Within HSE06, Ni incorporated on the Hf sublattice (NiHf) in monoclinic HfO$_{2}$ (P2$_{1}$/c) (charge +2, spin 1, about C1 symmetry, nucleus: O with 1 Ni at 1.94 Å and 2 Hf at 2.33 to 2.48 Å, with the most spin) (remark: a lower, rearranged state exists) is found to have a principal ¹⁷O hyperfine value (smallest in size) of 31.2 MHz, a principal ¹⁷O hyperfine value (middle in size) of 33.7 MHz, a principal ¹⁷O hyperfine value (largest in size) of -160 MHz and a core-polarization part of the isotropic ¹⁷O hyperfine coupling of 61.5 MHz.

Within detailed balance with unit sticking on optB88-vdW//rev-vdW-DF2, NH3 adsorbed on Si-terminated NiSi2(111) (remark: the same calculation in rev-vdW-DF2 missed its lab check on binding energies) is found to have a log10 of the desorption rate constant in s⁻¹ (200 °C) of 8.3, a log10 of the desorption rate constant in s⁻¹ (300 °C) of 9.5 and a log10 of the desorption rate constant in s⁻¹ (400 °C) of 10.3.

Within HSE06, Cr incorporated on the Al sublattice (CrAl) in AlN (lowest-energy structure taken separately for each charge) (remark: not checked against measurements) is found to have a lowest principal value of the elastic dipole (positive if it expands the crystal) (charge 0) of 0.7 eV, a middle principal value of the elastic dipole (positive if it expands the crystal) (charge 0) of 3.3 eV and a highest principal value of the elastic dipole (positive if it expands the crystal) (charge 0) of 7.6 eV.

The reaction Si-H + HBr → Si-Br + H2 of one molecule with one Si-H bond in a-SiCN:H with 39 at.% H (modeled as Si$_{36}$N$_{22}$C$_{28}$H$_{54}$) (one site selected for low TS energy, d(Si–H) = 1.5 Å, attacked Si with 1 H, 2 N and 1 C neighbors, leaving H with 1 Si) was studied in transition-state theory on r²SCAN+rVV10 (remark: not checked against measurements; the glass is a bond-switching model; no tunnelling or back reaction), where its log10 of the prefactor in s⁻¹ (including the zero-point term, 900 °C) equals 13.0.

Within ωB97M-V//ωB97X-D3(BJ), the gas-phase dissociation AlMe2Et⁻ → AlMe2 + C2H5⁻ (remark: not checked against measurements; the ion is at best metastable) is found to have a dissociation energy at 0 K of 3.44 eV.

The reaction H2(g) + Cl* → H* + HCl(g) (exchange with a surface group; the two bonds swap partners) at a surface Si atom on Cl-passivated Si(001)-(2×1) with −3.0% biaxial in-plane strain (surface cell area 2.22 nm²) was studied in transition-state theory on HSE06-D3(BJ)//r²SCAN+rVV10 (remark: not checked against measurements), where its log10 of the rate of crossing the barrier in s⁻¹ (from the gas at 1 Torr, per free site, 400 °C) equals -11.7, its log10 of the rate of crossing the barrier in s⁻¹ (from the gas at 1 Torr, per free site, 600 °C) equals -8.1, its log10 of the rate of crossing the barrier in s⁻¹ (from the gas at 1 Torr, per free site, 800 °C) equals -5.8 and its log10 of the rate of crossing the barrier in s⁻¹ (from the gas at 1 Torr, per free site, 1000 °C) equals -4.2.

A C atom (bonded to H and 2 C, and to Cu of the surface; one of 4 alike) of intact adsorbed CpH on bare Cu(111) slab (1.14 nm⁻² coverage) was studied in PBEsol ΔSCF on r²SCAN+rVV10 geometries (remark: not checked against measurements), where its core-level C 1s binding-energy shift (relative to C bonded to H and 2 C in gaseous CpH, 1.35 and 1.49 Å from its heavy neighbours, after adding the adsorbate-free surface's work function) equals -1.07 eV.

The reaction O-H* + Ru(EtCp)2 → O-Ru(EtCp)* + EtCpH (Ru(EtCp)2 = bis(ethylcyclopentadienyl)ruthenium) at a full inhibitor layer of trimethoxy(propyl)silane (bound by Si(nPr)(OMe)3 + H* → SiC5H13O2* + CH4O; 2.8 per nm²), less one molecule per cell, on amorphous SiO$_{2}$ with 4.1 OH per 100 Å² of surface (at a gas pressure of 10 Pa, in a 1.45 nm² simulation cell) was studied in transition-state theory on r²SCAN+rVV10 (remark: not checked against measurements; one patch of a glass that a learned potential made; the slab has a lower form; with estimated vibrations), where its log10 of the net rate per site in s⁻¹, ignoring competing reactions (150 °C) equals -23.5, its log10 of the net rate per site in s⁻¹, ignoring competing reactions (250 °C) equals -19.1 and its log10 of the net rate per site in s⁻¹, ignoring competing reactions (350 °C) equals -16.4.

N on S's site in free-standing monolayer WS2 (2H) under 2% biaxial compression was studied in rev-vdW-DF2, where its most stable charge with Fermi level in mid gap equals -1 e.

Al_i in amorphous Si$_{2}$N$_{2}$O (0 charge state, average over supercells) was studied in r2SCAN (remark: a learned potential made the glass; a saddle is unconfirmed; charge or spin leaves the guest in some cells), where its Bader charge of Al (at the transition state of migration) equals 2.16 e, its net spin moment (at the transition state of migration) equals 1 μB, its distance from Al to its nearest atom (at the transition state of migration) equals 1.78 Å and its strain energy of the glass (at the transition state of migration) equals 8.92 eV.

Within optB86b-vdW on r²SCAN geometries, Co migration by the vacancy mechanism in Ti (P63/mmc) (on Ti's site, paired with a vacancy of Ti) (remark: not checked against measurements) is found to have a solute-vacancy binding energy (positive if they attract) of 0.17 eV.

Si(OEt)4 adsorbed on Si0.5Ge0.5(100)-(2×1), with one Cl on each dimer atom (intact molecule, surface coverage 0.82 nm^-2) was studied in r²SCAN+rVV10 (remark: one random arrangement of the alloy), where its shortest nonbonded distance from adsorbate O to surface Cl equals 2.99 Å.